DFT results

compound & system & method & remark & result \\
\hline
Co(CH$_{3}$NC(CH$_{3}$)NCH$_{2}$) bound to the mixed Al–Co termination of CoAl(110) & - & rev-vdW-DF2 & the program warned about an electronic state & smallest bond length between N of the adsorbate and Co of the surface 2.08 angstrom; C–H bond length in the adsorbate 1.22 angstrom; r$_{max}$(C–N), adsorbate-internal bonds 1.47 angstrom; adsorbate C–C bond length 1.50 angstrom; Co–N bond length in the adsorbate 1.91 angstrom \\
atomic N/Co(0001), clean surface & coverage 1.19 per nm² & RPBE & - & shortest N_ads–Co_surf bond distance 1.78 angstrom \\
tmeda adsorbed on Co/Si-terminated CoSi(100) & tmeda: tetramethylethylenediamine & rev-vdW-DF2 & - & smallest bond length between N of the adsorbate and Co of the surface 2.14 angstrom; r$_{max}$(C–N), adsorbate-internal bonds 1.51 angstrom; adsorbate C–C bond length 1.53 angstrom \\
Me-amd adsorbed on Si-terminated CoSi2(111) & Me-amd: N,N'-dimethylacetamidinate & rev-vdW-DF2 & - & smallest bond length between N of the adsorbate and Co of the surface 2.02 angstrom; smallest bond length between N of the adsorbate and Si of the surface 1.81 angstrom; r$_{max}$(C–N), adsorbate-internal bonds 1.47 angstrom; adsorbate C–C bond length 1.50 angstrom \\